crystal  space group  theory  remark  heat of formation [eV per atom]  measured
Co1 La5 O16 Re3  P-1  PBE+U  -  -3.0  -
Ni1 S1  Cmc2_1  PBEsol  doubtful  -0.4  Ni1 S1 (millerite, R3m): formation enthalpy -82 kJ/mol (298.15 K)
Ti8V2CuSn6  P-31m  PBE  -  -0.3  -
gamma-SnF2  P41212  PBEsol  -  -2.3  SnF2 (C2/c): formation enthalpy -648.5 kJ/mol (298.15 K)